First-principles data

Formula & System & Method & Nearest-neighbour distance from the molecule's O to surface Ru [Å] & h(Ru) of the precursor above the uppermost heavy atom of the unperturbed layer [Å] & net molecular charge in the adsorbed state (Bader partitioning) [e] \\
\hline
bare Ru(0001) & RuO4 adsorbed on a full inhibitor layer of trimethoxy(propyl)silane (bound by Si(nPr)(OMe)3 → SiC6H15O3* + ½ H2; 1.9 per nm²), less one molecule per cell,, 1.57 nm² cell & r²SCAN+rVV10 & 1.95 & -2.5 & -1.53 \\